First-principles data

| Formula | Case | Functional | Remark | ⟨τ_ph-def⁻¹⟩ at 2 THz [ns⁻¹] | ⟨τ_ph-def⁻¹⟩ at 3 THz [ns⁻¹] | ⟨τ_ph-def⁻¹⟩ at 4 THz [ns⁻¹] | ⟨τ_ph-def⁻¹⟩ at 6 THz [ns⁻¹] | ⟨τ_ph-def⁻¹⟩ at 8 THz [ns⁻¹] | ⟨τ_ph-def⁻¹⟩ at 12 THz [ns⁻¹] |
|---|---|---|---|---|---|---|---|---|---|
| 4H-silicon carbide | Pd dopant on a Si site (Pd_Si), 4H structure, h site of the Si sublattice, defect charge +2, 1 × 10^20 defects per cm³, scattering by free carriers omitted | HSE06 (partly with r2SCAN force constants) + T-matrix and Boltzmann transport | the same calculation in r2SCAN missed its lab check on dopants that give free carriers; the defect's scattering is probably a little low; from a small supercell, whose images affect the defect strongly | 1.1 | 14 | 450 | 78 | 72 | 100 |